Calculated properties

HSE06 (partly with r2SCAN force constants) + T-matrix and Boltzmann transport predicts that Cu substituting for In in bixbyite In2O3 (space group Ia-3) (S6-symmetric In site, charge +2, no free-carrier scattering, 1e20 defects/cm³) (remark: the same calculation in r2SCAN missed its lab check on dopants that give free carriers; the defect's scattering is probably a little low) has a mean phonon-defect scattering rate (0.5 THz) of 0.044 ns⁻¹, a mean phonon-defect scattering rate (1 THz) of 0.57 ns⁻¹, a mean phonon-defect scattering rate (1.5 THz) of 2.3 ns⁻¹, a mean phonon-defect scattering rate (2 THz) of 6.1 ns⁻¹, a mean phonon-defect scattering rate (3 THz) of 37 ns⁻¹ and a mean phonon-defect scattering rate (4 THz) of 65 ns⁻¹.
RPBE ΔSCF on r2SCAN+rVV10 geometries predicts that an O atom (in C4O4W; bonded to C, and to Rh of the surface) of reacted W(CO)6 (split into C4O4W (on Rh) and 2 × CO (on Rh)) on bare Rh(111) (coverage 1.01 per nm²) (remark: its lab check passed, but had no case like this; other products may be lower) has a core-level O 1s binding energy (from the Fermi level, calibrated to one measured line) of 531.10 eV.
ωB97X-D3(BJ) gives gaseous CoCp(C2H4)2⁻ (doublet, anion of: (cyclopentadienyl)bis(ethylene)cobalt) a zero-point energy of 5.107 eV.
RPBE//rev-vdW-DF2 gives the gas-to-solid reaction forming one MoSi2(s) from MoF5(g) and 13/8 Si2H6(g), with 5/4 SiF4(g) and 39/8 H2(g) as by-products (remark: this method missed its lab check, putting depositions too far uphill) an electronic reaction energy of -6.71 eV, a reaction free energy with each gas at 1 bar (200 °C) of -8.15 eV, a reaction free energy with each gas at 1 bar (300 °C) of -8.42 eV and a reaction free energy with each gas at 1 bar (400 °C) of -8.69 eV.